Simulation summary

compound	system	theory	remark	result
α-cristobalite SiO₂(101) slab with single (Q3) silanols at a coverage of 4.9 nm⁻²	C atom (in C10H31N5Ta; bonded to 3 H and N; one of 10 alike) of reacted Ta(NMe2)5 (turned into C10H31N5Ta (with H from the slab, on O)), coverage 0.61 per nm²	PBEsol ΔSCF on r2SCAN+rVV10 geometries	not checked against measurements; other products may be lower	core-level C 1s binding-energy shift (relative to C bonded to 3 H and N in gaseous Ta(NMe2)5) -0.06 eV
4H-SiC	titanium substituting for silicon, 4H polytype, charge 0, on the Si site with 4 C at 1.88 to 1.89 Å, atom: C with 3 Si at 1.86 to 1.87 Å and 1 Ti at 2.00 Å, 2.0 Å from the defect	HSE06 ΔSCF on r2SCAN geometries	such values missed their lab check	C 1s binding energy shift with respect to the corresponding site in the pristine bulk -0.47 eV; C 1s core-level binding energy shift relative to the average over C sites in the perfect crystal -0.50 eV
clean (111) surface of iridium	C atom (bonded to 3 H and C) of intact adsorbed BuSH, coverage 0.98 per nm²	RPBE ΔSCF on r2SCAN+rVV10 geometries	not checked against measurements	core-level C 1s binding-energy shift (relative to C bonded to 3 H and C in gaseous BuSH, after adding the adsorbate-free surface's work function) -0.97 eV
bare (001) surface of C54-TiSi₂	C atom (in C2H6N; bonded to 3 H and N; one of 6 alike) of reacted Sn(NMe2)4 (split into C2H6NSn (on Si and Ti), 2 × C2H6N (on Ti) and C2H6N (on Si)), coverage 0.64 per nm²	PBEsol ΔSCF on r2SCAN+rVV10 geometries	not checked against measurements; the thin slab distorts; the surface is metastable, as it has a lower form; other products may be lower	C 1s BE shift vs. C bonded to 3 H and N in Sn(NMe2)4(g) (WF of adsorbate-free surface added) -1.66 eV